First-principles data

α-MoO3(010) (initially bare) at a coverage of 0.8 HF/nm², 1.29 nm² surface cell; r²SCAN+rVV10 (remark: from a provisional projection; the slab may be too thin); mean H-F ICOHP (added H bonded to 1 F) -9.38 eV; mean H-F bond order ICOBI (added H bonded to 1 F) 0.68
Al at the Σ5 (001) twist grain boundary in fcc Cu, one solute atom per 0.64 nm²; DFT (r2SCAN) (remark: this method missed its lab check); segregation energy from a substitutional site in bulk Cu (negative if bound) (most stable site) -0.10 eV
Si0.5Ge0.5(100)-(2×1) with the dangling bond of each dimer atom saturated by one H, reaction Ge-H* + Si2H6 → Ge-SiH2(SiH3)* + H2, 1.22 nm² supercell; r²SCAN+rVV10 (remark: one random arrangement of the alloy); H-H distance at the transition state (a bond that the reaction forms) 0.81 Å; Si-Ge distance at the transition state (a bond that the reaction forms) 3.65 Å; Ge-H distance at the transition state (a bond that the reaction breaks) 2.33 Å; Si-H distance at the transition state (a bond that the reaction breaks) 2.03 Å; lower bound on the transition state's imaginary frequency 354 cm-1
reaction Ru(Me-amd)2(CO)2* + H* → Ru(Me-amd)(CO)2* + HMe-amd* on Ru(0001) precovered with 5.0 H per nm², 1.59 nm² cell, HMe-amd: N,N'-dimethylacetamidine, Me-amd: N,N'-dimethylacetamidinate; r²SCAN+rVV10//rev-vdW-DF2 (remark: the same calculation in rev-vdW-DF2 missed its lab check on clean surfaces' barriers; the saddle has no imaginary mode on a rigid slab; the search may have missed a lower arrangement of the layer; the clean surface's value is doubtful; the barrier may be too low, as DFT didn't follow the whole path; DFT didn't follow the whole path; the clean surface's cell may differ in width); energy of the transition state less that on the clean surface, both relative to the gas 0.00 eV